With r²SCAN+U shifted to the HSE06 gap, we obtain for U(PO4)Cl (space group Cmcm) a refractive index at 589 nm (along a) of 1.97, a refractive index at 589 nm (along b) of 1.86 and a refractive index at 589 nm (along c) of 1.81.
Calculations on C18H20N6O6 (space group P-1) with r²SCAN+rVV10 shifted to the HSE06 gap yield a refractive index at 589 nm (at 21° from a) of 1.63, a refractive index at 589 nm (at 7° from b) of 1.85 and a refractive index at 589 nm (at 24° from c) of 1.98.
With r²SCAN+U+rVV10 shifted to the HSE06 gap, we obtain for CsKFeCl4 (space group P21) a refractive index at 589 nm (along b) of 1.68, a refractive index at 589 nm (at 34° from c) of 1.68 and a refractive index at 589 nm (at 48° from a) of 1.70.
Calculations on Na2MnNpS4 (space group P2/m) with r²SCAN shifted to the HSE06 gap yield a refractive index at 589 nm (nearly perpendicular to the ab plane) of 2.33, a refractive index at 589 nm (along b) of 2.63 and a refractive index at 589 nm (at 8° from a) of 2.82.
With r²SCAN+rVV10 shifted to the HSE06 gap, we obtain for AcHI2 (space group R3m) a refractive index at 589 nm (across c) of 2.23 and a refractive index at 589 nm (along c) of 2.22.
Calculations on Ag5In2F12 (space group C2/m) with r²SCAN shifted to the HSE06 gap yield a refractive index at 589 nm (at 10° from a) of 1.68, a refractive index at 589 nm (along b) of 2.07 and a refractive index at 589 nm (at 40° from c) of 2.31.
Calculations on C14H18Ag2I4N2 (space group P-1) with r²SCAN+rVV10 shifted to the HSE06 gap yield a refractive index at 589 nm (at 31° from b) of 1.89, a refractive index at 589 nm (at 11° from c) of 2.01 and a refractive index at 589 nm (at 51° from a) of 2.09.
Calculations on ScPSe2S2 (space group P-1) with r²SCAN+rVV10 shifted to the HSE06 gap yield a refractive index at 589 nm (at 27° from c) of 2.58, a refractive index at 589 nm (at 22° from b) of 2.79 and a refractive index at 589 nm (at 4° from a) of 2.92.
Calculations on K2Mo2O5(C2O4)2·2H2O (space group P21/c) with r²SCAN+U+rVV10 shifted to the HSE06 gap yield a refractive index at 589 nm (at 38° from c) of 1.69, a refractive index at 589 nm (along b) of 1.82 and a refractive index at 589 nm (at 42° from a) of 1.90.
Calculations on K2MgUS4 (space group P2/m) with r²SCAN+rVV10 shifted to the HSE06 gap yield a refractive index at 589 nm (at 35° from c) of 2.08, a refractive index at 589 nm (at 17° from a) of 2.22 and a refractive index at 589 nm (along b) of 2.40.
With r²SCAN+rVV10 shifted to the HSE06 gap, we obtain for YBi3Se6 (space group P21/m) a refractive index at 589 nm (at 32° from c) of 4.33, a refractive index at 589 nm (along b) of 4.36 and a refractive index at 589 nm (at 15° from a) of 4.59.
With r²SCAN shifted to the HSE06 gap, we obtain for Li3CeSb2 (space group P-3m1) a refractive index at 589 nm (across c) of 4.04 and a refractive index at 589 nm (along c) of 3.58.
Calculations on Tl3Mg2PaS6 (space group C2/m) with r²SCAN shifted to the HSE06 gap yield a refractive index at 589 nm (along b) of 2.78, a refractive index at 589 nm (along a) of 2.79 and a refractive index at 589 nm (perpendicular to the ab plane) of 2.98.
Calculations on Rb3KU2Te6 (space group C2/m) with r²SCAN+rVV10 shifted to the HSE06 gap yield a refractive index at 589 nm (at 16° from c) of 2.36, a refractive index at 589 nm (along b) of 2.76 and a refractive index at 589 nm (at 33° from a) of 2.76.
With r²SCAN+rVV10 shifted to the HSE06 gap, we obtain for Rb3Bi2Br3Cl6 (space group P321) a refractive index at 589 nm (across c) of 2.00 and a refractive index at 589 nm (along c) of 2.03.
With r²SCAN shifted to the HSE06 gap, we obtain for Ca8P5H (space group I-4) a refractive index at 589 nm (across c) of 3.06 and a refractive index at 589 nm (along c) of 3.14.
Calculations on Li8HfO6 (space group R-3) with r²SCAN shifted to the HSE06 gap yield a refractive index at 589 nm (across c) of 1.75 and a refractive index at 589 nm (along c) of 1.78.
Calculations on K2Ca2NpO6 (space group C2/m) with r²SCAN shifted to the HSE06 gap yield a refractive index at 589 nm (perpendicular to the ab plane) of 1.73, a refractive index at 589 nm (along a) of 1.82 and a refractive index at 589 nm (along b) of 1.84.
Calculations on Cs2Cu2Si8O19 (space group P21/m) with r²SCAN shifted to the HSE06 gap yield a refractive index at 589 nm (along b) of 1.49, a refractive index at 589 nm (at 34° from a) of 1.53 and a refractive index at 589 nm (at 29° from c) of 1.54.
With r²SCAN shifted to the HSE06 gap, we obtain for Fr5AmO6 (space group C2/m) a refractive index at 589 nm (along b) of 1.75, a refractive index at 589 nm (at 3° from a) of 1.88 and a refractive index at 589 nm (nearly perpendicular to the ab plane) of 2.05.
Calculations on AgCr3O8 (space group C2/m) with r²SCAN+U shifted to the HSE06 gap yield a refractive index at 589 nm (at 33° from c) of 2.53, a refractive index at 589 nm (along b) of 2.67 and a refractive index at 589 nm (at 35° from a) of 2.92.
With r²SCAN+rVV10 shifted to the HSE06 gap, we obtain for CuAs4S3Cl (space group Pbcm) a refractive index at 589 nm (along a) of 2.98, a refractive index at 589 nm (along b) of 2.97 and a refractive index at 589 nm (along c) of 2.80.
Calculations on TlYSeS (space group P-6m2) with r²SCAN+rVV10 shifted to the HSE06 gap yield a refractive index at 589 nm (across c) of 2.81 and a refractive index at 589 nm (along c) of 2.93.
Calculations on CaRuO4 (space group P-1) with r²SCAN shifted to the HSE06 gap yield a refractive index at 589 nm (at 44° from b) of 2.42, a refractive index at 589 nm (at 36° from c) of 2.49 and a refractive index at 589 nm (at 13° from a) of 2.67.